Relaxed structures from a DFT study of interstitial O near the interface of amorphous ZrO2 on amorphous Al2O3

They can include metastable forms and reference structures, such as a clean host or a free molecule. Learned potentials proposed many of the starting structures, and made any amorphous part.

A periodic cell (Al52O159Zr40, charge +1, net moment 1 μB), relaxed in HSE06:
251
Lattice="11 0 0 0 11 0 0 0 23.5601" pbc="T T T"
O 0.667 4.506 -0.002
Zr 0.003 6.538 0.192
Zr 4.605 2.231 0.435
Zr 1.108 9.47 0.37
O 2.29 0.138 0.523
O 9.588 3.057 0.502
O 3.885 5.339 0.471
O 6.965 7.208 0.518
Zr 8.061 1.746 0.789
O 9.872 8.119 1.083
Zr 7.939 8.86 1.061
Zr 4.421 9.989 1.056
O 8.493 10.903 1.381
O 1.34 7.628 1.476
O 4.3 7.686 1.476
O 0.892 1.96 1.645
O 7.417 4.965 1.592
O 6.216 9.77 1.788
Zr 5.367 5.713 1.949
O 4.259 1.02 1.991
Zr 10.862 3.728 2.013
O 4.978 3.614 2.059
O 10.203 5.685 2.089
O 1.803 4.63 2.261
O 0.58 9.948 2.301
O 6.876 1.574 2.517
O 3.163 9.789 2.652
Zr 2.044 0.579 2.757
Zr 10.661 8.143 3.015
O 8.437 8.969 3.12
Zr 2.933 7.835 3.249
Zr 8.342 5.338 3.373
O 3.892 6.035 3.419
O 6.671 6.654 3.401
Zr 7.391 10.776 3.423
O 9.486 3.522 3.514
O 1.511 4.258 3.468
Zr 5.176 2.313 3.613
O 1.194 7.096 4.015
O 3.271 1.613 4.111
O 9.046 0.69 4.201
O 7.05 3.934 4.23
O 9.415 6.972 4.329
O 0.987 0.755 4.479
O 6.086 9.596 4.498
O 4.581 3.863 4.795
Zr 7.494 7.952 4.876
O 10.927 9.006 4.936
Zr 8.389 2.478 5.008
Zr 3.027 5.09 5.042
O 6.515 1.445 5.085
O 3.526 8.329 5.086
Zr 10.403 10.836 5.54
O 8.531 9.597 5.703
O 1.985 3.461 5.766
O 7.592 6.014 5.754
Zr 2.349 1.397 5.982
Zr 6.045 4.663 6.046
Zr 10.991 7.171 6.004
Zr 4.79 9.422 6.155
O 4.15 0.403 6.287
O 10.032 1.939 6.277
O 10.289 5.199 6.285
O 1.674 5.989 6.304
O 4.2 5.83 6.553
O 7.787 3.495 6.684
O 6.511 8.321 6.655
O 1.294 10.866 6.781
O 4.948 3.239 7.24
Zr 0.774 4.141 7.27
Zr 5.729 1.382 7.523
O 1.105 8.127 7.476
Zr 8.605 5.3 7.56
Zr 7.819 9.707 7.59
O 9.925 10.497 7.599
O 7.774 0.819 7.66
O 9.441 7.292 7.681
O 1.562 2.305 7.936
Zr 2.823 6.954 7.882
O 5.823 10.333 7.942
O 6.529 5.255 8.017
O 3.773 8.748 7.976
Zr 9.559 1.624 8.264
O 10.036 3.75 8.425
Zr 0.736 9.914 8.474
O 1.524 5.427 8.628
O 4.011 0.995 8.898
Zr 5.161 4.217 9.05
O 6.19 2.394 9.274
O 0.005 0.743 9.538
O 4.161 6.026 9.479
O 8.397 9.265 9.486
O 8.651 5.597 9.588
Zr 4.326 10.045 9.568
Zr 2.264 1.783 9.803
O 3.256 3.63 9.777
O 2.207 10.442 9.819
Zr 9.502 7.452 9.923
O 8.982 2.198 10.129
O 0.094 8.718 10.057
O 2.346 7.387 10.162
O 5.796 8.519 10.18
Zr 2.193 5.295 10.528
Zr 9.637 4.075 10.642
O 0.87 3.712 10.663
O 5.839 10.957 10.71
O 5.618 4.04 11.095
O 10.666 6.071 11.11
Zr 4.531 7.274 11.097
Zr 5.62 1.891 11.152
Zr 7.311 9.628 11.195
O 3.663 9.092 11.444
Zr 10.206 0.874 11.483
O 3.706 1.595 11.461
O 8.482 7.87 11.599
Zr 1.566 8.951 11.567
O 1.302 1.443 11.766
O 8.243 0.346 11.929
O 8.274 4.469 12.147
O 3.264 5.968 12.203
O 6.208 6.567 12.2
O 10.201 2.752 12.275
Al 6.557 4.834 12.289
O 10.986 10.121 12.291
Al 0.907 3.176 12.388
Al 2.748 1.219 12.931
Al 10.8 6.285 12.876
O 6.486 2.104 12.955
O 1.158 7.471 12.996
Al 7.587 7.358 13.118
O 0.73 4.799 13.215
O 6.987 9.107 13.156
O 2.131 10.473 13.412
Al 8.125 1.338 13.526
O 2.238 2.899 13.558
O 9.133 6.323 13.69
O 4.262 0.647 13.831
O 9.841 0.756 13.84
Al 2.77 6.603 13.823
O 6.639 4.633 14.048
Al 8.426 4.563 14.147
Al 0.338 10.68 14.065
O 3.567 8.197 14.15
Al 5.64 1.523 14.425
Al 3.596 10.021 14.444
O 8.659 2.827 14.454
O 7.046 0.455 14.72
O 4.399 5.872 14.653
Al 6.868 9.68 14.836
Al 1.535 4.087 14.852
O 6.793 7.34 14.897
O 0.86 1.2 15.082
Al 10.23 2.127 15.089
Al 4.923 7.542 15.185
Al 5.414 4.62 15.302
O 1.958 5.835 15.261
O 5.195 9.499 15.435
O 10.822 9.646 15.401
O 10.832 3.844 15.485
O 5.232 2.821 15.564
O 8.238 9.176 15.831
O 8.427 5.218 15.966
O 3.069 10.798 15.963
Al 8.212 7.309 16.079
Al 2.184 1.334 16.231
O 2.382 3.187 16.179
O 9.983 7.083 16.383
O 9.628 1.222 16.489
Al 9.322 10.422 16.542
Al 10.233 5.19 16.615
Al 0.052 8.461 16.691
O 4.332 7.358 16.844
Al 2.236 6.249 17.002
O 5.84 4.886 17.056
Al 4.342 10.31 17.187
Al 5.492 2.418 17.336
O 1.619 7.921 17.356
O 5.289 0.743 17.462
O 7.236 2.859 17.549
Al 7.628 4.675 17.506
O 0.691 5.516 17.565
Al 8.499 1.661 17.736
O 7.362 7.143 17.665
O 10.346 9.7 17.819
O 8.017 10.982 17.8
O 2.439 1.538 17.941
Al 2.5 3.381 17.97
Al 5.621 7.62 17.986
O 9.546 4.371 18.1
O 3.158 5.177 18.078
O 5.534 9.343 18.191
O 2.971 10.068 18.41
O 4.364 3.161 18.57
Al 4.865 4.976 18.613
Al 2.112 8.662 18.892
Al 6.877 10.243 18.876
O 1.123 3.552 19.141
Al 0.108 5.064 19.239
O 9.118 2.037 19.315
O 7.59 5.119 19.257
O 5.295 6.575 19.338
Al 2.646 0.507 19.446
Al 8.017 6.958 19.441
Al 10.659 10.367 19.431
O 0.824 0.619 19.743
O 9.745 6.836 19.666
O 7.662 8.85 19.668
Al 8.769 3.815 19.751
O 0.652 8.976 19.859
O 3.007 7.922 20.198
O 6.665 0.415 20.266
O 1.088 6.216 20.259
Al 0.943 2.297 20.371
O 5.302 4.413 20.421
O 2.7 2.006 20.468
Al 3.929 3.216 20.576
Al 10.987 7.55 20.639
O 9.419 10.768 20.592
Al 8.234 1.255 20.698
O 10.2 4.226 20.718
O 3.702 10.645 20.777
O 7.795 3.007 21.03
Al 2.671 6.318 21.038
Al 5.751 6.052 21.107
O 7.263 6.975 21.147
Al 5.242 0.288 21.446
O 2.953 4.544 21.351
Al 7.218 8.707 21.367
Al 3.943 8.907 21.368
O 5.013 2.217 21.6
O 5.636 9.379 21.669
Al 6.341 3.439 21.819
O 4.372 6.944 21.886
O 0.385 2.374 22.078
Al 9.46 10.604 22.346
O 0.063 8.055 22.356
O 8.4 0.996 22.483
Al 10.295 3.855 22.495
O 6.409 5.05 22.516
O 8.333 9.271 22.61
O 2.026 6.399 22.78
O 9.364 5.493 22.955
Al 2.488 4.548 23.108
O 3.155 8.882 23.079
O 0.004 10.919 23.088
O 5.068 0.344 23.239
O 2.74 2.776 23.433
Al 1.254 1.529 23.454
O 6.527 2.701 23.499
Al 7.695 5.702 23.512
Al 3.548 7.069 23.519

A periodic cell (Al52O159Zr40), relaxed in HSE06:
251
Lattice="11 0 0 0 11 0 0 0 23.5601" pbc="T T T"
O 0.726 4.504 0.119
Zr 0.006 6.545 0.189
Zr 1.115 9.478 0.318
O 2.306 0.138 0.487
Zr 4.614 2.223 0.451
O 9.611 3.054 0.472
O 3.866 5.354 0.485
O 6.982 7.18 0.493
Zr 8.094 1.797 0.793
O 9.859 8.128 1.017
Zr 7.922 8.843 1.019
Zr 4.4 9.994 1.031
O 1.342 7.642 1.437
O 4.306 7.715 1.441
O 8.482 10.918 1.364
O 0.874 1.93 1.619
O 7.399 4.928 1.582
O 6.208 9.743 1.744
Zr 5.384 5.709 1.927
O 4.275 1.009 1.991
O 4.969 3.611 2.052
Zr 0.075 3.819 2.079
O 10.213 5.715 2.08
O 0.551 9.962 2.224
O 6.879 1.586 2.55
O 3.136 9.792 2.615
Zr 1.996 0.577 2.756
Zr 10.632 8.167 2.937
O 1.676 4.285 3.034
O 8.462 8.966 3.076
O 9.325 3.265 3.195
Zr 2.975 7.848 3.234
Zr 7.395 10.765 3.329
Zr 8.3 5.327 3.41
O 3.944 6.07 3.386
O 6.71 6.671 3.352
Zr 5.146 2.313 3.632
O 1.209 7.066 3.935
O 3.25 1.557 4.117
O 6.986 3.928 4.239
O 8.922 0.642 4.33
O 9.445 6.984 4.32
O 9.739 4.019 4.384
O 0.933 0.723 4.465
O 6.137 9.647 4.49
Zr 2.721 4.853 4.61
O 4.445 3.846 4.756
O 10.988 9.052 4.801
Zr 7.509 7.958 4.882
Zr 8.294 2.471 5.142
O 3.499 8.401 5.057
O 6.382 1.56 5.233
O 1.741 3.356 5.645
Zr 10.358 10.8 5.577
O 7.544 6.015 5.725
Zr 0.155 7.171 5.773
O 8.621 9.432 5.787
Zr 2.295 1.374 5.982
Zr 5.882 4.729 6.03
O 1.716 5.869 6.106
Zr 4.792 9.44 6.155
O 4.128 0.393 6.315
O 10.019 1.9 6.315
O 4.217 5.892 6.483
O 10.261 5.513 6.575
O 6.453 8.303 6.613
O 7.762 3.545 6.756
O 1.266 10.842 6.785
O 4.92 3.246 7.23
Zr 0.723 4.139 7.245
O 1.055 8.046 7.376
Zr 5.747 1.362 7.47
O 7.777 0.773 7.591
Zr 8.47 5.368 7.616
O 9.929 10.431 7.631
Zr 2.916 6.857 7.681
Zr 7.851 9.512 7.681
O 1.614 2.341 7.92
O 3.735 8.717 7.933
O 6.416 5.306 8.01
O 8.845 7.539 7.989
O 5.826 10.304 7.961
Zr 9.52 1.575 8.28
O 10.031 3.711 8.426
O 1.608 5.418 8.524
Zr 0.734 9.829 8.461
O 3.978 0.97 8.906
Zr 5.113 4.193 9.048
O 6.162 2.377 9.258
O 4.11 6.042 9.443
O 0.02 0.735 9.527
Zr 4.311 10.021 9.535
O 8.615 5.558 9.633
O 8.433 9.514 9.664
Zr 2.259 1.758 9.783
O 3.233 3.629 9.79
O 2.189 10.386 9.815
Zr 9.394 7.5 9.999
O 0.06 8.686 10.043
O 8.952 2.17 10.139
O 5.788 8.502 10.166
O 2.296 7.389 10.274
Zr 2.163 5.327 10.486
Zr 9.624 4.058 10.634
O 0.831 3.755 10.666
O 5.759 10.953 10.746
Zr 5.604 1.896 11.147
O 5.617 4.045 11.082
O 10.611 6.088 11.125
Zr 4.495 7.269 11.086
Zr 7.245 9.679 11.257
Zr 10.178 0.848 11.465
O 3.688 1.624 11.469
O 3.664 9.089 11.456
O 8.378 7.888 11.649
Zr 1.559 8.932 11.559
O 1.281 1.443 11.752
O 8.194 0.387 11.977
O 8.261 4.465 12.173
O 3.248 5.923 12.203
O 6.155 6.561 12.228
O 10.181 2.723 12.268
Al 6.54 4.832 12.294
O 10.952 10.107 12.293
Al 0.88 3.179 12.376
Al 2.721 1.225 12.921
Al 10.769 6.285 12.886
O 6.453 2.129 12.966
O 1.14 7.459 13.022
O 0.667 4.785 13.238
Al 7.513 7.366 13.16
O 6.922 9.118 13.22
O 2.107 10.474 13.411
Al 8.105 1.362 13.541
O 2.205 2.9 13.556
O 9.096 6.341 13.715
O 4.235 0.649 13.835
Al 2.744 6.595 13.809
O 9.813 0.748 13.865
O 6.621 4.634 14.059
Al 8.409 4.57 14.14
Al 0.311 10.677 14.058
O 3.549 8.195 14.158
Al 5.607 1.54 14.42
Al 3.568 10.022 14.44
O 8.651 2.838 14.468
O 7.016 0.486 14.748
O 4.374 5.868 14.668
Al 1.508 4.084 14.847
O 6.756 7.314 14.931
Al 6.837 9.718 14.876
O 0.845 1.196 15.081
Al 10.22 2.124 15.093
Al 4.896 7.535 15.194
Al 5.397 4.623 15.31
O 1.94 5.829 15.258
O 10.802 9.645 15.403
O 10.822 3.831 15.514
O 5.166 9.506 15.468
O 5.209 2.823 15.579
O 8.215 9.176 15.84
O 8.419 5.215 15.979
O 3.051 10.8 15.964
Al 8.199 7.3 16.077
Al 2.17 1.336 16.224
O 2.371 3.186 16.174
O 9.969 7.083 16.394
O 9.627 1.222 16.5
Al 9.316 10.423 16.537
Al 10.224 5.186 16.622
Al 0.038 8.46 16.691
O 4.306 7.354 16.855
Al 2.232 6.247 16.994
O 5.832 4.89 17.063
Al 4.332 10.302 17.176
Al 5.484 2.408 17.342
O 1.608 7.92 17.347
O 5.279 0.733 17.485
Al 7.617 4.673 17.512
O 7.227 2.857 17.554
O 0.685 5.519 17.566
Al 8.495 1.664 17.739
O 7.351 7.14 17.668
O 10.335 9.702 17.82
O 8.003 10.988 17.791
O 2.429 1.538 17.935
Al 2.494 3.38 17.963
Al 5.609 7.613 17.985
O 9.549 4.37 18.115
O 3.15 5.173 18.074
O 5.521 9.335 18.194
O 2.96 10.065 18.402
O 4.357 3.158 18.57
Al 4.855 4.973 18.614
Al 2.107 8.657 18.881
Al 6.863 10.249 18.864
O 1.123 3.552 19.138
Al 0.103 5.059 19.239
O 9.12 2.037 19.315
O 7.59 5.12 19.261
O 5.285 6.57 19.336
Al 2.641 0.506 19.437
Al 8.016 6.961 19.431
Al 10.655 10.371 19.429
O 7.665 8.858 19.648
O 0.819 0.623 19.746
O 9.743 6.835 19.663
Al 8.773 3.817 19.761
O 0.65 8.977 19.848
O 1.088 6.212 20.249
O 3.005 7.913 20.183
O 6.663 0.412 20.262
Al 0.948 2.303 20.372
O 5.294 4.414 20.42
O 2.702 2.001 20.459
Al 3.928 3.212 20.575
Al 10.99 7.549 20.628
O 9.411 10.77 20.586
Al 8.228 1.258 20.695
O 10.206 4.215 20.736
O 3.7 10.643 20.761
O 7.777 3.003 21.01
Al 2.671 6.307 21.029
Al 5.755 6.05 21.104
O 7.258 6.985 21.128
Al 7.215 8.715 21.342
Al 3.94 8.904 21.346
Al 5.236 0.29 21.436
O 2.949 4.534 21.355
O 5.015 2.213 21.588
O 5.63 9.373 21.649
Al 6.337 3.433 21.818
O 4.367 6.933 21.879
O 0.428 2.406 22.083
O 0.076 8.061 22.335
Al 9.453 10.62 22.341
O 8.405 1.015 22.479
Al 10.31 3.84 22.533
O 6.425 5.047 22.505
O 8.321 9.285 22.587
O 2.018 6.387 22.76
O 9.391 5.487 22.948
O 3.146 8.88 23.044
O 0.011 10.931 23.044
Al 2.511 4.545 23.123
O 5.068 0.34 23.223
O 2.761 2.776 23.437
Al 1.262 1.529 23.451
O 6.533 2.697 23.494
Al 7.718 5.66 23.526
Al 3.533 7.077 23.509

A periodic cell (Al52O159Zr40), relaxed in HSE06:
251
Lattice="11 0 0 0 11 0 0 0 23.5601" pbc="T T T"
O 0.712 4.492 0.128
Al 3.298 7.113 0.107
Zr 0.035 6.54 0.172
Zr 4.632 2.193 0.408
O 7.14 7.295 0.429
Zr 1.122 9.447 0.376
O 9.628 3.084 0.548
O 2.306 0.133 0.566
O 3.734 5.386 0.579
Zr 8.136 1.77 0.824
O 10.095 8.248 1.057
Zr 8.059 8.919 1.055
Zr 4.506 9.95 1.079
O 1.653 7.551 1.281
O 8.612 10.931 1.391
O 4.382 7.71 1.471
O 7.402 5.02 1.576
O 0.876 1.942 1.661
O 6.331 9.797 1.768
Zr 5.323 5.73 1.94
O 4.357 1.007 1.98
O 5.004 3.608 2.004
Zr 10.986 3.796 2.127
O 10.255 5.803 2.104
O 0.726 9.838 2.353
O 6.963 1.565 2.564
Zr 2.08 0.558 2.724
O 3.297 9.807 2.701
O 1.934 4.399 2.798
Zr 10.658 8.087 3.06
O 8.522 8.937 3.108
Zr 3.005 7.866 3.298
Zr 8.293 5.336 3.37
O 6.674 6.706 3.364
O 9.404 3.563 3.47
O 3.973 6.082 3.465
Zr 7.473 10.76 3.487
Zr 5.233 2.325 3.561
O 1.072 3.93 3.885
O 1.243 7.116 3.926
O 9.133 0.748 4.141
O 3.302 1.581 4.064
O 6.952 3.924 4.186
O 9.413 6.942 4.366
O 6.077 9.534 4.444
O 1.046 0.677 4.466
O 4.483 3.809 4.724
Zr 2.788 4.881 4.761
Zr 7.494 7.942 4.859
Zr 8.398 2.5 4.995
O 10.879 8.97 4.967
O 6.574 1.404 5.103
O 3.502 8.349 5.18
Zr 10.426 10.857 5.5
O 8.447 9.751 5.585
O 7.54 5.993 5.688
Zr 2.45 1.32 5.904
Zr 5.915 4.696 5.974
Zr 10.94 7.127 6.034
O 2.165 3.321 6.11
O 4.249 0.398 6.232
O 10.028 1.948 6.248
O 1.627 5.898 6.151
Zr 4.849 9.429 6.152
O 10.24 5.16 6.296
O 4.135 5.801 6.408
O 7.72 3.512 6.643
O 6.576 8.342 6.657
O 1.348 10.905 6.825
O 4.978 3.235 7.198
Zr 0.727 4.148 7.309
O 1.156 8.082 7.402
Zr 5.852 1.421 7.464
Zr 8.523 5.282 7.538
O 9.968 10.428 7.512
Zr 2.902 6.899 7.633
O 9.439 7.3 7.623
Zr 7.872 9.77 7.556
O 7.87 0.856 7.696
O 5.865 10.38 7.923
O 6.446 5.3 7.958
O 3.817 8.718 7.958
O 1.045 2.295 8.227
Zr 9.758 1.633 8.298
O 9.933 3.834 8.434
Zr 0.745 9.838 8.448
O 1.529 5.522 8.555
O 3.932 1.013 8.815
Zr 5.139 4.219 9.015
O 6.181 2.407 9.26
O 4.113 6.054 9.426
O 8.373 9.271 9.467
Zr 4.306 10.065 9.52
O 10.838 0.458 9.622
O 3.211 3.634 9.641
O 8.574 5.638 9.573
Zr 2.272 1.792 9.784
O 2.195 10.427 9.795
Zr 9.457 7.465 9.924
O 0.101 8.65 10.036
O 9.055 2.207 10.117
O 5.769 8.534 10.172
O 2.338 7.411 10.326
Zr 2.206 5.347 10.467
Zr 9.609 4.12 10.638
O 0.849 3.827 10.69
O 5.802 10.983 10.665
O 5.581 4.057 11.07
O 10.575 6.099 11.134
Zr 4.47 7.317 11.084
Zr 5.646 1.909 11.159
Zr 7.273 9.644 11.17
O 3.667 9.159 11.443
Zr 10.161 0.874 11.503
O 3.724 1.658 11.458
O 8.442 7.905 11.599
Zr 1.557 8.968 11.569
O 1.297 1.482 11.705
O 8.174 0.391 11.925
O 8.223 4.475 12.132
O 3.267 5.915 12.205
O 6.166 6.594 12.195
O 10.186 2.778 12.277
Al 6.508 4.863 12.277
O 10.948 10.115 12.308
Al 0.881 3.224 12.377
Al 2.732 1.25 12.904
Al 10.777 6.305 12.89
O 6.452 2.137 12.983
O 1.146 7.476 13.016
Al 7.546 7.382 13.11
O 6.95 9.135 13.146
O 0.678 4.816 13.26
O 2.106 10.503 13.39
Al 8.088 1.36 13.536
O 2.195 2.904 13.554
O 9.094 6.34 13.688
O 4.229 0.669 13.836
O 9.805 0.765 13.843
Al 2.754 6.597 13.81
O 6.616 4.67 14.04
Al 8.398 4.58 14.128
O 3.549 8.207 14.135
Al 0.311 10.685 14.065
Al 5.605 1.536 14.448
Al 3.564 10.034 14.425
O 8.637 2.848 14.455
O 7.018 0.469 14.724
O 4.385 5.901 14.672
Al 6.849 9.692 14.831
Al 1.507 4.086 14.86
O 6.774 7.366 14.899
O 0.829 1.196 15.094
Al 10.206 2.133 15.091
Al 4.902 7.568 15.191
Al 5.406 4.653 15.306
O 1.956 5.828 15.264
O 5.173 9.514 15.43
O 10.806 9.645 15.399
O 10.815 3.832 15.51
O 5.21 2.867 15.551
O 8.223 9.187 15.826
O 8.414 5.226 15.969
O 3.025 10.77 15.955
Al 8.199 7.316 16.081
Al 2.168 1.32 16.232
O 2.368 3.176 16.18
O 9.975 7.087 16.386
O 9.593 1.221 16.486
Al 9.312 10.421 16.543
Al 10.22 5.187 16.619
Al 0.05 8.462 16.689
O 4.342 7.398 16.861
Al 2.22 6.235 17.003
O 5.841 4.898 17.065
Al 4.347 10.302 17.157
O 5.247 0.772 17.336
Al 5.476 2.441 17.312
O 1.617 7.913 17.349
O 7.223 2.853 17.532
Al 7.628 4.659 17.505
O 0.685 5.499 17.557
Al 8.475 1.652 17.745
O 7.362 7.163 17.678
O 10.346 9.706 17.815
O 8.013 10.968 17.824
O 2.446 1.528 17.942
Al 2.51 3.371 17.971
Al 5.626 7.644 18.01
O 9.549 4.362 18.106
O 3.169 5.175 18.067
O 5.565 9.376 18.199
O 2.989 10.057 18.399
O 4.376 3.165 18.582
Al 4.877 4.988 18.63
Al 2.136 8.647 18.884
Al 6.93 10.198 18.932
O 1.14 3.539 19.148
Al 0.117 5.045 19.237
O 7.591 5.107 19.248
O 9.097 2.05 19.315
Al 2.666 0.489 19.449
O 5.299 6.588 19.36
Al 10.681 10.369 19.425
Al 8.012 6.93 19.458
O 9.745 6.807 19.67
O 7.685 8.808 19.723
O 0.844 0.617 19.758
Al 8.782 3.823 19.768
O 0.665 8.967 19.833
O 1.121 6.213 20.193
O 3.027 7.909 20.189
O 6.683 0.404 20.282
Al 0.98 2.295 20.393
O 5.314 4.424 20.442
O 2.733 1.987 20.467
Al 3.955 3.205 20.584
Al 0.01 7.532 20.609
O 9.434 10.788 20.569
Al 8.24 1.273 20.713
O 10.221 4.213 20.742
O 3.724 10.612 20.773
O 7.796 3.027 21.042
Al 2.686 6.297 21.03
Al 5.703 6.063 21.17
O 7.263 6.922 21.176
Al 5.256 0.249 21.444
O 2.968 4.512 21.361
Al 7.246 8.655 21.433
Al 3.953 8.856 21.402
O 5.038 2.209 21.611
O 5.657 9.337 21.676
Al 6.354 3.443 21.855
O 4.313 6.931 21.947
O 0.429 2.398 22.101
O 0.069 8.039 22.314
Al 9.515 10.638 22.322
O 8.468 1.032 22.488
Al 10.325 3.842 22.553
O 6.359 5.051 22.588
O 8.397 9.306 22.593
O 1.952 6.336 22.688
O 9.401 5.482 22.958
Al 2.485 4.526 23.126
O 3.133 8.903 23.08
O 0.059 10.933 23.064
O 5.08 0.304 23.223
O 2.764 2.753 23.439
Al 1.26 1.521 23.486
O 6.568 2.669 23.511
Al 7.718 5.721 23.495
